Crystal  Space group  System  Functional  Remark  Result
AgF3  Im-3  Cl substituting for F, 1 in 24  DFT-PBEsol  -  density of states within about 0.4 eV of the Fermi level 0.304 states/eV per atom
Mg2LaAg  F-43m  Au substituting for Mg (next to 4 Ag and 4 Mg), 1 in 16  DFT-HSE06  -  density of states within about 0.4 eV of the Fermi level 0.501 states/eV per atom
CrAu8Ag2  P-1  -  DFT-PBEsol  not the ground state  density of states within about 0.4 eV of the Fermi level 0.381 states/eV per atom; spin polarisation near the Fermi level 19.89 %; shear modulus (Hill average) 35.08 GPa; Young's modulus (Hill average) 97.96 GPa; largest spin moment on one atom 3.612 μB; Poisson's ratio (Hill average) 0.396
Y2Pt2Ga  P4/mbm  -  TM  -  density of states within about 0.4 eV of the Fermi level 0.656 states/eV per atom